DFT results

GGA-PBEsol run on Cu_4 cluster on H-terminated Si0.5Ge0.5(100)-(2×1) (one H per dimer atom), before reaction with the surface (remark: the same calculation in r2SCAN+rVV10 missed its lab check; an atom lies within the surface; rests on an intact structure that is metastable against reacting with the surface; the flat form isn't level) finished: energy of the heaped or upright form less the flat-lying form = 0.02 eV
RPBE run on 5-atom Ru cluster on the bare IrO2(110) surface, before reaction with the surface (remark: the same calculation in r2SCAN+rVV10 missed its lab check; may include a change of the surface itself; the thin slab distorts) finished: energy of the heaped or upright form less the flat-lying form = -0.96 eV
HSE06+D3(BJ)//r2SCAN+rVV10 run on 4-atom Pd cluster on the bare GaN(10-10) surface, before reaction with the surface (remark: the same calculation in r2SCAN+rVV10 missed its lab check) finished: energy of the heaped or upright form less the flat-lying form = 0.36 eV
HSE06+D3(BJ)//r2SCAN+rVV10 run on a 6-atom Fe cluster on monolayer WSe2, unreacted with the surface (remark: the same calculation in r2SCAN+rVV10 missed its lab check; a much lower form may have been missed) finished: energy of the heaped or upright form less the flat-lying form = -0.95 eV
GGA-PBEsol run on 3-atom Ir cluster on the Pt(111) surface, before reaction with the surface (remark: the same calculation in r2SCAN+rVV10 missed its lab check) finished: energy of the heaped or upright form less the flat-lying form = 1.12 eV
rev-vdW-DF2 run on a 6-atom Mo cluster on monolayer 1T-HfS2, unreacted with the surface (remark: the same calculation in r2SCAN+rVV10 missed its lab check; rests on an intact structure that is metastable against reacting with the surface; the flat form isn't level) finished: energy of the heaped or upright form less the flat-lying form = -1.80 eV
GGA-PBEsol run on a 2-atom Al cluster on bare monoclinic HfO2(-111), unreacted with the surface (remark: the same calculation in r2SCAN+rVV10 missed its lab check; the heaped form may be barely stable, or a saddle) finished: energy of the heaped or upright form less the flat-lying form = 0.93 eV
GGA-PBEsol run on Al4/4H-SiC(0001):H (one H on each top-layer Si), before reaction with the surface (remark: the same calculation in r2SCAN+rVV10 missed its lab check; a larger cell may hold a lower, longer shape) finished: energy of the heaped or upright form less the flat-lying form = 0.41 eV
r2SCAN+rVV10 run on Au_3 cluster on the clean distorted cubic TaN(100) surface, before reaction with the surface (remark: this method missed its lab check; the slab's magnetism may be an artefact; a soft, vacancy-free slab, unlike the real crystal) finished: energy of the heaped or upright form less the flat-lying form = 1.04 eV
r2SCAN+rVV10 run on a 5-atom Cu cluster on Ti(0001), unreacted with the surface (remark: this method missed its lab check; a larger cell may hold a lower, longer shape; the slab's magnetism may be an artefact) finished: energy of the heaped or upright form less the flat-lying form = 1.11 eV
GGA-PBEsol run on 3-atom Rh cluster on the Ag(111) surface, before reaction with the surface (remark: the same calculation in r2SCAN+rVV10 missed its lab check) finished: energy of the heaped or upright form less the flat-lying form = 1.72 eV
GGA-PBEsol run on a 6-atom W cluster on a free monolayer of MoS2, with one top S in 16 missing, unreacted with the surface (remark: the same calculation in r2SCAN+rVV10 missed its lab check; the flat form isn't level) finished: energy of the heaped or upright form less the flat-lying form = -1.72 eV
r2SCAN+rVV10 run on Al_4 cluster on uncovered β-Mo2N(001), before reaction with the surface (remark: this method missed its lab check; the slab's magnetism may be an artefact) finished: energy of the heaped or upright form less the flat-lying form = 1.36 eV
r2SCAN+rVV10 run on supported Co3 cluster on CH3-modified SiO2(101) (α-cristobalite phase, Si-CH3 density 4.9 nm⁻²), before reaction with the surface (remark: this method missed its lab check; an atom lies within the surface; rests on an intact structure that is metastable against reacting with the surface; the flat form isn't level) finished: energy of the heaped or upright form less the flat-lying form = -0.13 eV
GGA-PBEsol run on 4-atom Au cluster on TiN(111) capped by 1 ML NH occupying the N sites of the following layer, before reaction with the surface (remark: the same calculation in r2SCAN+rVV10 missed its lab check; a larger cell may hold a lower, longer shape; an idealized termination) finished: energy of the heaped or upright form less the flat-lying form = -0.21 eV
r2SCAN+rVV10 run on a 6-atom Cu cluster on bare ZrN(100), unreacted with the surface (remark: this method missed its lab check; the flat form isn't level) finished: energy of the heaped or upright form less the flat-lying form = -0.42 eV